crystal; space group; theory; remark; result; expt.
UCuBa2O6; I4/m, tetragonal; r2SCAN meta-GGA; -; "NN Cu–O separation 1.98 Å; NN U–O separation 2.03 Å; NN Ba–O separation 2.88 Å"; -
barite-type SrSO4; -; r2SCAN meta-GGA; has imaginary modes; "high-frequency dielectric constant 2.68; refractive index 1.64; n_max − n_min 0.011; below-gap reflectance 0.058; electronic polarisability 6.60 Å³ per formula unit; maximum polar LO phonon wavenumber 1263 cm^-1"; refractive index 1.622 (celestine), size of the birefringence 0.009 (celestine, at 589 nm, gamma minus alpha)